| Formula | System | Theory | Remark | Result |
|---|---|---|---|---|
| amorphous GaZnO_x (Ga/Zn = 1/5) | Zn atom (bonded to 4 O; 3.96 Å from the defect) at an O vacancy holding one H (charge -1; as H on metal; the missing O was bonded to 2 Ga and 1 Zn; nearest metals Ga at 1.4 Å, Ga at 1.6 Å, Zn at 1.7 Å, Zn at 3.2 Å and Zn at 3.3 Å) | HSE06 on r2SCAN geometries | such values missed their lab check; a learned potential made the glass; it may ionize in a larger cell; metals trap two of the electrons, and in HSE06 such forms are almost never as stable as charge +1; the sign means little, as η is near 1 | ⁶⁷Zn C_Q -23.6 MHz |
| amorphous multicomponent oxide with In, Ga and Zn cations in a mole ratio of 2:1:3 | Zn atom (neighbours O at 1.91, 1.93, 1.99 and 2.01 Å; nearest metal Zn at 2.95 Å; 3.49 Å from the defect) at an O vacancy (charge +2; the missing O was bonded to 2 In and 2 Zn; nearest metals Zn at 1.8 Å, In at 2.6 Å, Zn at 2.6 Å, In at 2.7 Å and In at 3.4 Å) | DFT (r2SCAN) | such values missed their lab check; a learned potential made the glass; includes a lasting rearrangement of the glass | ⁶⁷Zn C_Q -21.4 MHz; EFG tensor asymmetry 0.31 |